DFT results

bare Si(100), with buckled dimers (p(2×2)), C atom (bonded to 3 H and Si; one of 3 alike) of intact adsorbed SiMe3F, coverage 0.85 per nm² by PBEsol ΔSCF on r²SCAN+rVV10 geometries (remark: its lab check passed, but had no case like this; at best metastable, as a reacted form is lower) => core-level C 1s binding energy (from the vacuum level of the adsorbate-free surface, calibrated to one measured line) 289.89 eV
hydroxylated monoclinic ZrO2(-111) surface (4.5 bridging OH/nm²), C atom (bonded to 3 H and C; one of 2 alike) of intact adsorbed acetylacetone (enol), at a coverage of 0.75/nm² by r²SCAN ΔSCF on r²SCAN+rVV10 geometries (remark: its lab check passed, but had no case like this; at best metastable, as a reacted form is lower; a bond of the surface opens) => core-level C 1s binding energy (from the vacuum level of the adsorbate-free surface, calibrated to one measured line) 289.75 eV
adsorbate-free Cu (111) facet, C atom (bonded to F, and to 3 Cu of the surface) of intact adsorbed CF, at a coverage of 1.14/nm² by r²SCAN ΔSCF on r²SCAN+rVV10 geometries (remark: its lab check passed, but had no case like this) => core-level C 1s binding energy (from the Fermi level, calibrated to one measured line) 284.58 eV
CoSi2(111) (bare, Si-Co-Si termination), C atom (bonded to H, 2 C and Zr; one of 5 alike) of intact adsorbed ZrCp(NMe2)3, at a coverage of 0.91/nm² by r²SCAN ΔSCF on r²SCAN+rVV10 geometries (remark: its lab check passed, but had no case like this; the hole is probably overscreened in this small cell; a charge-transfer final state, so the main line may lie higher) => core-level C 1s binding energy (from the Fermi level, calibrated to one measured line) 285.03 eV
bare TiN(100), C atom (in CHO2; bonded to H and 2 O) of reacted HCOOH (split into CHO2 (on Ti) and H (on N)), coverage 0.86 per nm² by RPBE ΔSCF on r²SCAN+rVV10 geometries (remark: its lab check passed, but had no case like this; other products may be lower) => core-level C 1s binding energy (from the Fermi level, calibrated to one measured line) 287.30 eV
α-cristobalite SiO2(101) with 4.9 single silanols per nm², C atom (in C7H15N2, which has no bond to the surface; bonded to H and 2 C) of reacted N,N'-dimethyl-2,4-pentanediimine (enamine) (turned into C7H15N2 (with H from the slab, with no bond to the surface)), coverage 0.61 per nm² by HSE06 ΔSCF on r²SCAN+rVV10 geometries (remark: its lab check passed, but had no case like this; other products may be lower) => core-level C 1s binding energy (from the vacuum level of the adsorbate-free surface, calibrated to one measured line) 290.13 eV
amorphous HfO2 with 6.7 OH per nm², C atom (bonded to 3 H and Al; 0.2 Å below the adsorbate-free surface's top heavy atom) of intact adsorbed AlMe2(OiPr), coverage 0.84 per nm² by r²SCAN ΔSCF on r²SCAN+rVV10 geometries (remark: its lab check passed, but had no case like this; one small patch, and a learned potential made the glass) => core-level C 1s binding energy (from the vacuum level of the adsorbate-free surface, calibrated to one measured line) 287.76 eV
adsorbate-free Ru (0001) facet, C atom (in C2H3O; bonded to O and C, and to Ru of the surface) of reacted MeCHO (split into C2H3O (on Ru) and H (on Ru)), at a coverage of 0.99/nm² by r²SCAN ΔSCF on r²SCAN+rVV10 geometries (remark: other products may be lower) => core-level C 1s binding energy (from the Fermi level, calibrated to one measured line) 285.20 eV
gaseous iodoethane (EtI), C atom (bonded to 3 H and C), free molecule by RPBE ΔSCF on r²SCAN+rVV10 geometries => core-level C 1s binding energy (from the vacuum level, calibrated to one measured line) 291.03 eV, core-level C 1s binding-energy shift (relative to C bonded to 4 H in gaseous CH4) 0.19 eV
gaseous triethoxyborane (B(OEt)3), C atom (bonded to 3 H and C; one of 3 alike), free molecule by PBEsol ΔSCF on r²SCAN+rVV10 geometries => core-level C 1s binding energy (from the vacuum level, calibrated to one measured line) 290.53 eV, core-level C 1s binding-energy shift (relative to C bonded to 4 H in gaseous CH4) -0.31 eV
bare GaN(10-10), C atom (in C5H7O2; bonded to O and 2 C; one of 2 alike) of reacted acetylacetone (enol) (split into C5H7O2 (on Ga) and H (on N)), coverage 1.01 per nm² by r²SCAN ΔSCF on r²SCAN+rVV10 geometries (remark: its lab check passed, but had no case like this; other products may be lower; less sure, as electrons probably drifted into a level that the hole pulls down) => core-level C 1s binding energy (from the vacuum level of the adsorbate-free surface, calibrated to one measured line) 291.91 eV
adsorbate-free Mo (110) facet, C atom (in C4H4S; bonded to H, C and S, and to Mo of the surface) of reacted thiophene (rearranged), at a coverage of 0.89/nm² by r²SCAN ΔSCF on r²SCAN+rVV10 geometries (remark: its lab check passed, but had no case like this; other products may be lower) => core-level C 1s binding energy (from the Fermi level, calibrated to one measured line) 284.01 eV
adsorbate-free Co (0001) facet, C atom (in CH3S; bonded to 3 H and S) of reacted MeSH (split into CH3S (on Co) and H (on Co)), at a coverage of 1.19/nm² by r²SCAN ΔSCF on r²SCAN+rVV10 geometries (remark: its lab check passed, but had no case like this; other products may be lower) => core-level C 1s binding energy (from the Fermi level, calibrated to one measured line) 284.95 eV
clean β-Si3N4(0001) surface, C atom (bonded to H and 2 C, and to Si of the surface) of intact adsorbed acetylacetone (enol), at a coverage of 0.67/nm² by HSE06 ΔSCF on r²SCAN+rVV10 geometries (remark: its lab check passed, but had no case like this; the surface is metastable, as it has a lower form; at best metastable, as a reacted form is lower) => core-level C 1s binding energy (from the vacuum level of the adsorbate-free surface, calibrated to one measured line) 291.02 eV
amorphous Al2O3 with 7.2 OH per nm², C atom (bonded to O and 2 C; C-O 1.25 Å, C-C 1.39 to 1.54 Å) of intact adsorbed hexafluoroacetylacetone (enol), coverage 0.90 per nm² by PBEsol ΔSCF on r²SCAN+rVV10 geometries (remark: its lab check passed, but had no case like this; one small patch, and a learned potential made the glass; the surface is metastable, as it has a lower form; less sure, as electrons probably drifted into a level that the hole pulls down) => core-level C 1s binding energy (from the vacuum level of the adsorbate-free surface, calibrated to one measured line) 292.83 eV
gaseous methoxytrimethylsilane (SiMe3(OMe)), C atom (bonded to 3 H and O), free molecule by RPBE ΔSCF on r²SCAN+rVV10 geometries => core-level C 1s binding energy (from the vacuum level, calibrated to one measured line) 292.02 eV, core-level C 1s binding-energy shift (relative to C bonded to 4 H in gaseous CH4) 1.18 eV